With LDA, we obtain for chlorine-site sulfur (S$_\text{Cl}$) (4-fold site) in potassium trichloride [P-1] (sublattice concentration 1/24) (remark: doubtful: it includes the strain energy of another functional's geometry) a substitution energy of 1.41 eV.

With PBEsol, we obtain for W$_4$V$_5$Nb(110) surface [P4/mmm] (4.3 Å thin film) a density of states within about 0.2 eV of the Fermi level of 1.563 states/eV per atom.

With HSE06, we obtain for a (11-20) film of AuPt$_2$Fe (thickness: approx. 8 Å) a work function of 4.70 eV.

With HSE06, we obtain for germanium-site lead (Pb$_\text{Ge}$) in La$_4$GeAs$_2$ [I-42d] (sublattice concentration 1/4) a density of states within about 0.4 eV of the Fermi level of 0.679 states/eV per atom.

With r2SCAN, we obtain for GaAuZr(110) surface [F-43m] (13.2 Å thin film) a mean distance to the nearest neighbour of 2.670 Å, a distance between the film's outermost nuclei of 11.11 Å and a shortest distance between two atoms of 2.607 Å.

With optB86b-vdW, we obtain for a sheet of PtZrHfSe$_6$ [Cm] (2-layer) an ionization energy of 5.52 eV.

With rev-vdW-DF2, we obtain for a sheet of ScSCl [Pmmn] (2 layers) a cleavage energy of 0.23 J/m2.

With r2SCAN, we obtain for Tl2TcFCl5 [I4mm] a density of 5.149 g/cm³, a mean distance to the nearest neighbour of 2.472 Å, a lattice constant a of 7.074 Å, a lattice constant c of 9.061 Å and a mean distance from Tl to its 12 nearest neighbours of 3.434 Å.